We ran r²SCAN on r²SCAN+rVV10 geometries on the reaction Ga-O + HBr → Ga-Br + H-O of one molecule with one Ga-O bond in Ga2O3 (amorphous) (breaking one 1.96 Å bond, chosen for its low saddle-point energy, between an attacked Ga with 5 O ligands and a leaving O linking 3 Ga at 95° and 106° to the bond) (remark: the same calculation in r2SCAN+rVV10 missed its lab check on reaction energies; a learned potential made the glass; other bonds change too; the search is unsure in glasses with a metal; the molecule falls apart with no barrier; includes a lasting rearrangement of the glass) and found that its ΔEr with respect to the isolated gas molecule and the empty glass host (exothermic if < 0) is -0.42 eV.